Computed values

HSE06 gives NbRh3 (No. 194) a ΔE_f of -0.69 eV/atom. SevenNet-0 (machine-learned potential) predicts that Sr8Ir4CoPt3 (No. 160) has a ΔE_f of -0.36 eV/atom. r2SCAN-L predicts that InYPd5AsP (No. 99) (remark: doubtful: it includes the strain energy of another functional's geometry) has a ΔE_f of -0.71 eV/atom. r2SCAN+rVV10 predicts that Y2Ni4In3 (P-3m1) (remark: doubtful: it includes the strain energy of another functional's geometry) has a ΔE_f of -0.36 eV/atom.